Computed values

SevenNet-l3i5 (machine-learned potential) gives the Mg_{Ti} defect (next to 10 Pd and 4 Ti) in tetragonal Ti₃Pd₅ [P4/mmm] (site fraction 1/12) a substitution energy of 0.12 eV. DFT (PBE) gives the Pd_{Pt} defect in Cu3Au-type PtNi₃ (site fraction 1/8) a substitution energy of 0.37 eV. DFT (PBEsol) gives the Zr_{Ti} defect (next to 2 Ag, 4 Cu and 8 Ti) in tetragonal Ti₂AgCu [P4mm] (site fraction 1/16) a substitution energy of 0.16 eV. DFT (PBE) predicts that the P_{Si} defect (next to 3 Ge and 1 Si) in rhombohedral ordered Ge₀.₂₅Si₀.₇₅ [R3m] (biaxially strained by +1.5% in the (0001) plane ({111} in cubic notation), substituted fraction 1/21) has a substitution energy of 0.32 eV. PET-MAD-S 1.6 (machine-learned potential) predicts that the Bi_{As} defect in tetragonal NbSiAs [P4/nmm] (site fraction 1/8) has a substitution energy of 1.61 eV. DFT-LDA gives the C_{N} defect (next to 4 Ge) in rhombohedral ordered Sn₀.₅Ge₂.₅N₄ [R3̄m] (site fraction 1/16) a substitution energy of 3.36 eV. BLYP predicts that the Bi_{Ge} defect in chalcopyrite magnesium germanium phosphide (site fraction 1/8) (remark: doubtful: it includes the strain energy of another functional's geometry) has a substitution energy of 1.42 eV. PET-OMAD-S (machine-learned potential) predicts that Cd substituting for In in AuInTe2 [P3m1] (1 in 9) has a substitution energy of -0.32 eV. DFT-LDA gives the Br_{S} defect (next to 3 Zr) in trigonal ZrPtS₂Se₂ [P3m1] (site fraction 1/8) (remark: doubtful: it includes the strain energy of another functional's geometry) a substitution energy of -0.08 eV. DFT (PBEsol) gives the Pd_{Ni} defect (site 2 of 3) in tetragonal Ni₃Cu₃Al₂ [P4̄m2] (site fraction 1/12) a substitution energy of -0.24 eV. DFT (PBEsol) gives the Bi_{Ge} defect in orthorhombic SnGeSi₂O₈ [Cmmm] (site fraction 1/4) (remark: doubtful) a substitution energy of 4.66 eV. MACE-MPA-0+D3(BJ) (machine-learned potential) gives Cl substituting for O (site 5 of 5) in Ag2Nb4O11 [R3c] (1 in 22) a substitution energy of 3.12 eV. DFT-LDA predicts that the B_{N} defect in tetragonal calcium diazenide (CaN₂) [I4/mmm] (site fraction 1/16) (remark: doubtful: it includes the strain energy of another functional's geometry) has a substitution energy of 0.68 eV. PET-OMat-S (machine-learned potential) predicts that Nb substituting for Hf in HfZr3N4 [Pm-3m] (1 in 4) has a substitution energy of 1.51 eV. r2SCAN meta-GGA predicts that the Ni_{Pd} defect in tetragonal PdPb₂ [I4/mcm] (site fraction 1/8) (remark: doubtful: it includes the strain energy of another functional's geometry) has a substitution energy of 1.05 eV. DFT (PBE) predicts that the In_{Sn} defect (site 2 of 2) in monoclinic ordered Sn₀.₂Si₀.₃Ge₀.₅ [Cm] (site fraction 1/6) (remark: doubtful) has a substitution energy of 0.27 eV.